Calculated properties

ZnMgO2 [R-3m], +1.6% isotropic strain within the (0001) plane by MACE-MPA-0 (machine-learned potential) => energy relative to the unstrained structure 5.142 meV per atom, avg. in-plane stress (+ = tension) 5.067 GPa
wurtzite GaN [P63mc], +3% biaxial strain in the (0001) plane, other dimensions held by PBEsol => energy relative to the unstrained structure 27.89 meV per atom, avg. in-plane stress (+ = tension) 12.38 GPa
cubic cadmium selenide [F-43m], shear strain of +0.75% between the [001] and [110] directions by PET-OMat-S (machine-learned potential) => energy relative to the unstrained structure 0.107 meV per atom, shearing stress 0.157 GPa
In6As5Sb [Pm], shear strain of +4.5% between the [010] and [100] directions by PBE => energy relative to the unstrained structure 4.896 meV per atom, shearing stress 1.150 GPa
Sn4Cu9Ag3 [Pm], under uniaxial strain of +1.5% in the [001] direction by SevenNet-l3i5 (machine-learned potential) => energy relative to the unstrained structure 0.485 meV per atom, uniaxial stress σ (positive in tension) 0.655 GPa
Zr2Hf3S10 [C2/m], +2% uniaxial deformation along [010], cell otherwise fixed by PET-OMat-S+D3(BJ) (machine-learned potential) => energy relative to the unstrained structure 3.523 meV per atom, uniaxial stress σ (positive in tension) 2.612 GPa
HgCdS2 [P3m1], under uniaxial strain of -2% in the [11-20] direction by LDA => energy relative to the unstrained structure 1.408 meV per atom, uniaxial stress σ (positive in tension) -0.923 GPa
Zn4MgO5 [Cm], +1% biaxial strain parallel to (100), zero out-of-plane strain by r2SCAN => energy relative to the unstrained structure 2.291 meV per atom, avg. in-plane stress (+ = tension) 3.219 GPa